Simulation summary

Sb2CrO2Se3 (I4/mmm)
functional: DFT-r2SCAN
DOS near E_F (about ±0.2 eV): 0.552 states/eV per atom
spin polarization near the Fermi level: 26.65 %
largest on-site spin moment: 3.102 μ_B

lead diselenide (PbSe2) (Pa-3), on the lattice of PbS2
functional: rev-vdW-DF2
remark: doubtful
DOS near E_F (about ±0.4 eV): 0.453 states/eV per atom

Na5H4F (R-3m)
functional: DFT-HSE06
ΔH_f: -0.7 eV/atom

CdB2GeO6 (R-3)
functional: HSE06+BSE
refractive index n at 589 nm with electron-hole interaction: 1.926